Calculated properties

With hybrid DFT (HSE06), we obtain for LaSc2Ni (space group P4/mmm) a density of states within about 0.2 eV of the Fermi level of 0.856 states/eV per atom and a mean Fermi velocity of 3.977 10⁵ m/s.
With DFT-PBEsol, we obtain for LiFePb2O6 (space group R3) a density of states within about 0.2 eV of the Fermi level of 0.335 states/eV per atom, a spin polarisation near the Fermi level of -70.61 %, a shear modulus (Hill average) of 45.77 GPa, a Young's modulus (Hill average) of 114.1 GPa, an elastic constant C11 of 193.4 GPa and an elastic constant C12 of 80.21 GPa.
Calculations on Mg2Rh4GaSi (space group P4/mmm, tetragonal) with WC yield a density of states within about 0.2 eV of the Fermi level of 0.185 states/eV per atom.
Calculations on ordered WSi0.5Ge0.5 (space group P2/m, monoclinic) (on the lattice of Ti2SiGe) with hybrid DFT (HSE06) yield a density of states within about 0.2 eV of the Fermi level of 0.661 states/eV per atom and a mean Fermi velocity of 5.332 10⁵ m/s.
Calculations on AgInRuH6 (space group P312, trigonal) (on the lattice of KInRuH6) with optB88-vdW (remark: doubtful: a control may not isolate what it is meant to, or may not be quite as described) yield a density of states within about 0.2 eV of the Fermi level of 0.141 states/eV per atom.
With mBEEF, we obtain for TaW2B6 (space group R-3m, rhombohedral) a density of states within about 0.2 eV of the Fermi level of 0.297 states/eV per atom.
With SCAN, we obtain for WGe2 (space group I4/mmm) a density of states within about 0.2 eV of the Fermi level of 0.180 states/eV per atom and a mean Fermi velocity of 4.783 10⁵ m/s.
With LDA (VWN), we obtain for MgIrGa (space group I4mm, tetragonal) (+2% biaxial strain in the (001) plane, other dimensions held) a density of states within about 0.2 eV of the Fermi level of 0.484 states/eV per atom and a mean Fermi velocity of 3.458 10⁵ m/s.
With DFT (r2SCAN), we obtain for Zr2ZnC (space group P6_3/mmc, hexagonal) a density of states within about 0.2 eV of the Fermi level of 0.680 states/eV per atom.
With HSE12, we obtain for LaYGaAl (space group F-43m, cubic) a density of states within about 0.2 eV of the Fermi level of 0.293 states/eV per atom and a mean Fermi velocity of 6.692 10⁵ m/s.
With DFT-PBEsol, we obtain for titanium monoarsenide (space group P4/nmm, tetragonal) a density of states within about 0.2 eV of the Fermi level of 0.665 states/eV per atom, a mean Fermi velocity of 3.837 10⁵ m/s, a Drude plasma energy (mean over directions) of 4.255 eV, a Drude plasma energy (in the basal plane) of 4.896 eV, a Drude plasma energy (along c) of 2.526 eV and a resistivity times mean free path, ρλ (mean over directions) of 12.54 10⁻¹⁶ Ω m².
Calculations on MgTaCo2 (space group P4/mmm) (+0.8% biaxial strain in the (001) plane) with DFT-PBEsol yield a density of states within about 0.2 eV of the Fermi level of 0.820 states/eV per atom, a mean Fermi velocity of 2.670 10⁵ m/s, a spin polarisation near the Fermi level of 19.60 %, a largest spin moment on one atom of 0.247 μB, an energy relative to the unstrained cell of 1.754 meV/atom and a mean in-plane stress, positive in tension of 2.178 GPa.